Computed values

formula  space group  system  functional  remark  result
InN  P6_3mc  (0001) extrinsic stacking fault  LDA on r²SCAN geometries  -  step in an electron's potential energy across the fault (going towards the cation face) -0.248 eV
O2 adsorption on Ge(100)-2×1 with a single H on each atom of every dimer  -  adsorbed as the whole molecule, 0.78 per square nanometre  HSE06-D3//r²SCAN+rVV10  not checked against measurements; at best metastable, as a reacted form is lower in r2SCAN+rVV10; a bond of the surface opens  adsorption energy (negative if bound) -0.90 eV
hydroxylated α-Al2O3(0001) (15.3 bridging OH/nm²)  -  band of the antisymmetric Si-C stretch of CH3 bonded to Si (mixed with the rock of CH3 bonded to Si; 2 modes per cell) at the reacting site after the step O-H* + SiMe3Cl → O-SiMe3* + HCl, computational cell 1.4 nm² in area  r²SCAN+rVV10  the product may have lower forms  mean length of the stretching bonds 1.881 Å; Cartesian force constant between the bond's two atoms (along the bond) 13.8 eV/Å²; share of the named motion in the band 55 %
gas-phase EI fragmentation pathway InClI2 + e⁻ → InI2 + Cl⁺ + 2e⁻  -  -  PBE0-D3(BJ)//ωB97X-D3(BJ)  not checked against measurements  thermochemical threshold energy at 0 K 16.51 eV
single cobalt adatom on Ru(0001) whose surface layer is a quarter Al  -  -  transition-state theory on PBEsol  not checked against measurements; the added element's arrangement is assumed  rate per path of hopping in the easiest direction (25 °C) 41 s⁻¹; rate per path of hopping in the easiest direction (100 °C) 6400 s⁻¹; rate per path of hopping in the easiest direction (250 °C) 2e+06 s⁻¹; rate per path of hopping in the easiest direction (400 °C) 4.9e+07 s⁻¹
monoclinic HfO2  P2_1/c  (F_{i}–Si_{Hf}) defect complex, charge -1, C1 symmetry, atom: the defect's Si, with 1 F, 3 O and 1 Hf as neighbours  r2SCAN meta-GGA  -  single-atom (Einstein) wavenumber (stiffest axis, with all other atoms held) 786 cm-1; single-atom (Einstein) wavenumber (middle axis, with all other atoms held) 717 cm-1; single-atom (Einstein) wavenumber (softest axis, with all other atoms held) 637 cm-1
single chromium atom on the (111) face of iridium  -  -  GGA-PBEsol  the same calculation in r2SCAN+rVV10 missed its lab check on metal adatoms  adsorption energy from the free atom (negative if bound) -3.849 eV
Cu2O(100) with a bridging OH density of 5.6 nm⁻², as a model of the native oxide on Cu  -  reaction O-H* + Ru(EtCp)(dmpd) → O-Ru(EtCp)* + Hdmpd (Ru(EtCp)(dmpd) = (2,4-dimethylpentadienyl)(ethylcyclopentadienyl)ruthenium), 1.43 nm² of surface per supercell  HSE06-D3(BJ)//r²SCAN+rVV10  not checked against measurements  reaction energy (from the separated reactants to the adsorbed products) -0.22 eV; reaction energy (from the separated reactants to the separated products) 0.62 eV; desorption energy of the gaseous product 0.83 eV
wurtzite AlN with Sc on 33.3% of the cation sites, with the dopants confined to every second basal plane  -  stress-free, Al32Sc16N48 cell, single domain  r²SCAN+rVV10  -  piezoelectric constant d33 14.4 pm/V; piezoelectric constant d31 -5.6 pm/V; piezoelectric constant d15 -3.3 pm/V; piezoelectric constant d33,f of a clamped film (along c) 8.18 pm/V
4H-SiC  P63mc  interstitial W, 4H polytype, neutral, 1e20 defects/cm³, averaged over directions  PBEsol (partly with r²SCAN force constants) + T-matrix and Boltzmann transport  the same calculation in r2SCAN missed its lab check; from a small supercell, whose images affect the defect strongly; the force constants are rough  lattice thermal conductivity at 300 K (with only the defect's force-constant change, as if it had no mass) 219 W/(m K)
bare Rh(111)  -  O atom (bonded to C) of intact adsorbed COS, coverage 1.01 per nm²  PBEsol ΔSCF on r²SCAN+rVV10 geometries  its lab check passed, but had no case like this; at best metastable, as a reacted form is lower  core-level O 1s binding energy (from the Fermi level, calibrated to one measured line) 532.53 eV
amorphous TiO2 with 4.1 OH per nm²  -  bis(ethylcyclopentadienyl)ruthenium adsorbed on a full inhibitor layer of acetylacetone (enol) (bound by Hacac + OH* → C5H7O2* + H2O; 2.0 per nm²), less one molecule per cell,, 1.46 nm² cell  transition-state theory on HSE06-D3(BJ)//r²SCAN+rVV10  not checked against measurements; one patch of a glass that a learned potential made; with estimated vibrations  Arrhenius activation energy of molecular desorption (250 °C) 1.05 eV; log10 of the rate constant of molecular desorption in s⁻¹ (150 °C) 5.7; log10 of the rate constant of molecular desorption in s⁻¹ (250 °C) 8.1; log10 of the rate constant of molecular desorption in s⁻¹ (350 °C) 9.8